Computed values

Calculations on CaSnSe2 (#166) with r²SCAN+rVV10 yield a magnetic moment of 0.0 μB/atom. With r²SCAN+rVV10, we obtain for Mg3CdSc8Se16 (#115) a magnetic moment of 0.0 μB/atom.